Simulation summary

GGA-PBE predicts that the L12 Ni3Fe(111) surface (Pm-3m) (6.1 Å film) has a surface energy of 2.02 J/m². GGA-PBE gives the (100) surface of Sr2ZrTiO6 (I4/m) (8.5 Å film) a surface energy of 0.97 J/m². r²SCAN gives the (10-10) surface of Al5GaN6 (P31m) (9.4 Å film) a surface energy of 2.50 J/m². r²SCAN gives the (100) surface of GeSc2Te4 (I-4m2) (14.6 Å film) (remark: doubtful: it includes the strain energy of another functional's geometry) a surface energy of 0.28 J/m². r²SCAN predicts that the orthorhombic osmium diboride(100) surface (8.7 Å film) (remark: doubtful: it includes the strain energy of another functional's geometry) has a surface energy of 2.53 J/m². SevenNet-0 (machine-learned potential) predicts that the NaInF4(11-20) surface (R-3m) (5.8 Å film) has a surface energy of 0.22 J/m². PET-OMat-S (machine-learned potential) gives the rock-salt scandium nitride(001) surface (Fm-3m) (20.3 Å film) a surface energy of 1.16 J/m². PBE+D4 predicts that the zinc-blende gallium phosphide(110) surface (F-43m) (15.4 Å film) (remark: doubtful: it includes the strain energy of another functional's geometry) has a surface energy of 1.10 J/m². In experiments on the (110) surface of GaP (F-43m), the surface energy is 1.9 J/m² (zinc-blende, (110) face). rigid-ion Morse (force field) predicts that a (010) slab of Mg2SnO4 (magnesium orthostannate) (Pbam) (9.8 Å film) has a surface energy of 1.22 J/m². GGA-PBE predicts that the (010) surface of HfWO4 (Pmmm) (17.1 Å film) (remark: doubtful: it includes the strain energy of another functional's geometry) has a surface energy of 1.07 J/m². PET-OMAD-S (machine-learned potential) gives the HfZrC2(100) surface (P4/nmm) (9.8 Å film) a surface energy of 3.50 J/m². GGA-PBEsol gives a (010) slab of SbPO4 (antimony phosphate) (P2_1/m) (18.2 Å film) a surface energy of 0.18 J/m².